Calculated properties

1. Li₉SiGe₂ (space group Immm, No. 71): DFT (PBEsol) formation energy -0.3 eV per atom
2. Li₈AuCu (space group I4₁/a, No. 88): MACE-MPA-0 (machine-learned potential) formation energy -0.2 eV per atom
3. Nb4Pd4SiGe3 (space group Pm): DFT (PBEsol) formation energy -0.6 eV per atom
4. LaRu2GeP (space group I4mm): r²SCAN+SOC formation energy -1.0 eV per atom